First-principles data

Q: What does LAK give for substitutional F on the N site in the TiN(001)/m-HfO2(010)/TiN(001) metal–insulator–metal stack (in the electrode's outer plane at interface 1, at a site bonded to 5 Ti, 9.4×10¹³ per cm²) (remark: one site in one model)?
A: The net atomic charge of F from Bader analysis is -0.88 e.

Q: What does hybrid DFT (HSE06) give for F in place of C in a stack of (001) monoclinic HfO2 between (001) Ti3AlC electrodes (2.1 Å inside the electrode from interface 1, at a site bonded to 6 Ti, 7.5×10¹³ per cm²) (remark: one site in one model; run without spin)?
A: The net atomic charge of F from Bader analysis is -0.94 e.

Task: estimate the DFT (r2SCAN) result for interstitial F in wurtzite BeO in P63mc (remark: the guest may have taken a host atom's site; this charge state isn't settled).
Answer: QTAIM charge of the F atom with the defect in the +2 charge state -0.94 e

Q: What does DFT (r2SCAN) give for a F-for-O substitution in cuprite (Cu2O)?
A: The QTAIM charge of the F atom with the defect in the +1 charge state is -0.75 e, the QTAIM charge of the F atom with the defect in the 0 charge state is -0.78 e and the QTAIM charge of the F atom with the defect in the -1 charge state is -0.81 e.

Task: estimate the LAK result for interstitial F in a stack of orthorhombic Hf0.5Zr0.5O2 between TiN(111) electrodes with 5.6 more O per nm² (1.6 Å inside the electrode from interface 1, 6.3×10¹³ per cm²) (remark: one site in one model; the defect moves or rebonds away from this site).
Answer: net atomic charge of F from Bader analysis -0.88 e